Calculated properties

Within DFT-r2SCAN, BNOSr(10$\bar{2}$) (P2$_{1}$/c) (remark: about 0.6 eV less on a face of like energy) is found to have a χ (semilocal DFT) of 0.94 eV and a semilocal ionization energy of 4.79 eV.

Within r²SCAN+rVV10, Ag$_{i}$ in SSeSn (F$\bar{4}$3m) is found to have an effective volume of one added silver atom of 12.7 Å³ and a Δμ$_{tot}$ of the cell upon incorporation of a single Ag atom of 0.00 μ_B.

O$_{9}$Ru$_{3}$Y (Cmc2$_{1}$) was studied in r²SCAN+rVV10, where its modulus of rigidity (G) equals 36 GPa and its Young's modulus equals 96 GPa.

2H-Br$_{2}$La was studied in r²SCAN+D4, where its largest atomic magnetic moment equals 0.35 μ_B, its magnetisation μ$_{0M}$ equals 0.00 T and its energy change from FM to the most stable non-FM ordering equals -1 meV per magnetic atom.